Task: estimate the r²SCAN result for the (101) face of TaNiB₂ in Pnma (outermost layer 2 Ni, subsurface 2 B).
Answer: surface energy per unit area 3.09 J m⁻²

Q: What does r²SCAN give for the (10-14) face of CaZn(CO₃)₂ in R-3 (outermost layer O, subsurface O and C)?
A: The surface energy per unit area is 0.50 J m⁻².

Q: What does r²SCAN+U give for the (10-11) face of Ca₄MnF₁₀ in R-3m (outermost layer F, subsurface F, Ca, F, Ca, F, F and Mn)?
A: The surface energy per unit area is 0.74 J m⁻².

Task: estimate the r²SCAN result for the (102) face of LaZnPO in P4/nmm (outermost layer ZnO, subsurface P).
Answer: surface energy per unit area 0.72 J m⁻²

Task: estimate the r²SCAN result for the (101) surface of SrNi2As2 in I4/mmm (ending in As over Ni).
Answer: surface energy per unit area 0.80 J m⁻²

Q: What does r²SCAN give for the (110) face of barium magnesium tetrafluoride (BaMgF₄) in Cmc2₁ (outermost layer F, subsurface Mg)?
A: The surface energy per unit area is 0.70 J m⁻².

Task: estimate the r²SCAN result for the (001) face of infinite-layer CaCuO₂ (outermost layer half a plane of Ca, subsurface CuO₂) (remark: The ionisation energy lies outside the usual range, so it may be wrong).
Answer: surface energy per unit area 1.36 J m⁻²

Q: What does r²SCAN give for the (10-12) face of pyromorphite (lead chloride phosphate) (outermost layer O (out of Pb₂O), subsurface half a plane of Pb₂O₂, O, half a plane of Pb₂P₂O₂, half a plane of Pb₂O₂, 2 Pb (out of Pb₂O) and O)?
A: The surface energy per unit area is 0.33 J m⁻².

Q: What does r²SCAN+U give for the (001) face of potassium ferrate(V) (K₃FeO₄) in Pnma (outermost layer K₂O, subsurface O)?
A: The surface energy per unit area is 0.39 J m⁻².

Task: estimate the r²SCAN result for the (001) face of BaMg₄Ge₃ in P4/mmm (outermost layer half a plane of Ba, subsurface Ge).
Answer: surface energy per unit area 0.94 J m⁻²

Q: What does r²SCAN+rVV10 give for the (10-10) face of hexagonal mercury oxide (outermost layer O, subsurface Hg)?
A: The surface energy per unit area is 0.49 J m⁻².

Q: What does r²SCAN+rVV10 give for the (20-1) surface of TiGeTe6 in C2/m (ending in Te over Te and Te)?
A: The surface energy per unit area is 0.19 J m⁻².

Q: What does r²SCAN give for the (010) surface of Na2W2O7 in Cmc21 (ending in Na over O)?
A: The surface energy per unit area is 0.24 J m⁻².

Q: What does r²SCAN give for the (110) face of PdBe₅ in F-43m (outermost layer half a plane of Be, subsurface PdBe₃)?
A: The surface energy per unit area is 2.47 J m⁻².

Task: estimate the r²SCAN result for the (010) face of CaCu₂GaF₈ in C2/m (outermost layer 2 F, subsurface CaCu₂GaF₄).
Answer: surface energy per unit area 0.25 J m⁻²

Task: estimate the r²SCAN result for the (101) face of CaBe2Ge2-type SrPd₂Sb₂ (outermost layer half a plane of Sr, subsurface half a plane of Sr and PdSb).
Answer: surface energy per unit area 0.75 J m⁻²